1. interstitial O in amorphous In-Ga-Zn oxide (In:Ga:Zn = 3:2:1), at a site where it rests at charge 0 as a peroxide ion, with O bonded to Ga at 1.89 Å, Ga at 2.06 Å, and O bonded to Ga at 2.08 Å, In at 2.15 Å, In at 2.34 Å: HSE06 (relaxed in HSE06) (remark: a learned potential made the glass; not checked against measurements, and a related check on crystals missed; one site in one model) (-/0) acceptor level below the conduction band 0.45 eV, (2-/-) double acceptor level below the conduction band 0.91 eV, (2-/0) transition level above the valence band 1.92 eV, (-/0) acceptor level above the valence band 2.15 eV, (2-/-) double acceptor level above the valence band 1.69 eV
2. EI fragmentation Te(CF3)2 + e⁻ → [CF3]⁺ + Te(CF3) + 2e⁻ (gas phase): B2GP-PLYP-D3(BJ)//ωB97X-D3(BJ) (remark: not checked against measurements) 0 K thermochemical limit for the reaction 11.14 eV
3. non-crystalline In–Ga–Zn oxide with [In]:[Ga]:[Zn] = 2:1:1, O atom (bonded to 1 In and 2 Ga at 1.89 to 2.09 Å), melt-quench model no. 3, without defects: r2SCAN with semicore states (remark: such values missed their lab check; a learned potential made the glass) oxygen-17 quadrupolar coupling C_Q 4.31 MHz
4. amorphous phase of Zn2SiO4, reaction Si-O + HF → Si-F + H-O of one molecule with one Si-O bond, breaking one 1.65 Å bond picked to give a low-energy product, where the target Si has 4 bonds to O and the outgoing O has 1 to Si and 2 to Zn, the breaking one meeting the others at 119° and 123°: PBE0-D3(BJ) on r2SCAN+rVV10 geometries (remark: a learned potential made the glass; the molecule splits at another bond first) calculated Γ-point band gap of the product supercell 4.86 eV
5. pristine Mo(110), H2 adsorbed on a full inhibitor layer of 1,3-dimethylimidazol-2-ylidene (bound by IMe → C5H7N2* + ½ H2; 2.6 per nm²), lateral cell area 1.54 nm², under 10 Pa of gas: transition-state theory on rev-vdW-DF2//r2SCAN+rVV10 (remark: r2SCAN+rVV10 missed its lab check on layers' densities and losses) log10 of the equilibrium fractional coverage by the intact molecule at 250 °C, ignoring reactions -7.6
6. Mg-doped wurtzite ZnO with Mg on 33.3% of cation sites, ε = +1% (biaxial), (0001) film, Zn32Mg16O48 SQS supercell, collective wurtzite-to-wurtzite inversion via the layered-hexagonal geometry: r2SCAN+rVV10 (remark: this method missed its lab check; real films switch at far lower fields) ideal coercive field from the steepest point of the switching energy profile, forward 18.7 MV/cm, intrinsic switching field from the maximum slope of the energy path, backward 18.8 MV/cm
7. bare amorphous InGaZnO4, Cl atom (bonded to Ta; Cl-Ta 2.32 Å) of intact adsorbed TaCl5, coverage 0.86 per nm²: r2SCAN ΔSCF on r2SCAN+rVV10 geometries (remark: its lab check passed, but had no case like this; one small patch, and a learned potential made the glass; partly dissociated, with a bond stretched by over 18%; a bond of the surface opens) E_B(Cl 2p3/2) (adsorbate-free surface E_vac = 0, calibrated to one experimental line) 204.51 eV
8. pristine W(110), dichlorobis(cyclopentadienyl)hafnium adsorbed on a full inhibitor layer of bis(dimethylamino)dimethylsilane (bound by SiMe2(NMe2)2 → SiC4H12N* + C2H6N*; 1.3 per nm²), less one molecule per cell,, 1.48 nm² supercell: optB88-vdW//r2SCAN+rVV10 (remark: not checked against measurements) molecular E_ads, negative for exothermic adsorption -1.60 eV
9. nitrogen incorporated in place of oxygen in an amorphous oxide of In, Ga and Zn in the atomic ratio 1:2:1, site: O, original coordination: 2 Ga (1.82, 1.90 Å) + 1 In (2.20 Å), Fermi level: CBM, reference states: ½N2 and ½O2: HSE06 (relaxed in HSE06) (remark: a learned potential made the glass; not checked against measurements, and a related check on crystals missed; one site in one model) formation energy at charge +1 5.72 eV, formation energy at charge 0 4.73 eV, formation energy at charge -1 3.62 eV
10. TiO2 in its rutile form, (001)-oriented film under +0.5% biaxial strain, space group I212121, axes of the ideal rutile cell with a ≤ b: r2SCAN+rVV10 (remark: not checked against measurements; its symmetry isn't settled; from finite fields, so perhaps 2-3% low) a-axis high-frequency permittivity ε_∞ 6.30, electronic dielectric constant ε_∞ along b 6.30, high-frequency relative permittivity parallel to the c axis 7.64
11. amorphous In-Ga-Zn oxide (In:Ga:Zn = 2:3:1), O atom (bonded to 1 In, 2 Ga and 1 Zn at 1.85 to 2.29 Å), defect-free, quenched sample 2: LAK on r2SCAN geometries (remark: such values missed their lab check; a learned potential made the glass) oxygen-17 quadrupolar coupling C_Q -2.32 MHz
12. Rh(CO)4* → Rh(CO)3* + CO* on Rh(111): harmonic transition-state theory on RPBE//rev-vdW-DF2 (remark: no saddle, as the path falls straight to the products) log10 of the reverse rate constant in s⁻¹ at 300 °C, per site at unit coverages 10.1
13. gas-phase ion-pair formation e⁻ + Zn(OH)(acac) → Zn(acac)⁺ + OH⁻ + e⁻, acac: acetylacetonato: PBE0-D3(BJ)//ωB97X-D3(BJ) (remark: not checked against measurements) 0 K thermochemical limit for the reaction 9.30 eV
14. rocksalt MgO/CaO (001) superlattice, alternating 3 and 1 cation layers, zero stress, space group P4/mmm, pseudocubic axes with a ≤ b: DFT (LDA) (remark: the same calculation in r2SCAN+rVV10 missed its lab check) a-axis soft-mode frequency 261 cm^-1, soft phonon frequency for polarization along b 261 cm^-1, ω_soft (E ∥ c) 206 cm^-1, relative weight of the soft mode in the phonon part of the permittivity (E ∥ a) 0.90, soft-mode fraction of the ionic dielectric constant along b 0.90, relative contribution of the soft mode to the lattice dielectric constant along c 0.60
15. the gas-phase dissociative ionization e⁻ + AsHCl2 → AsCl2⁺ + H + 2 e⁻: ωB97M-V//ωB97X-D3(BJ) (remark: not checked against measurements) 0 K thermochemical limit for the reaction 11.34 eV
16. wz-AlN alloyed with P at an anion fraction of 2.08%, σ = 0, Al48PN47 supercell: r2SCAN+rVV10 (remark: this method missed its lab check) optical dielectric constant normal to the c-axis 4.29, ε_zz^∞ (z ∥ c) 4.50